First-principles data

When Al2AsSb in R3m (+0.8% (10-10) biaxial strain) is calculated with revPBE+D3(BJ) (remark: without LO-TO splitting), the top optical phonon is 370 cm-1.

We ran MACE-MPA-0 (machine-learned potential) on FePt in R-3m (-2% (0001) biaxial strain) (remark: not the ground state) and found that its energy relative to the unstrained cell is 11.94 meV/atom and its mean in-plane stress, positive in tension is -7.160 GPa.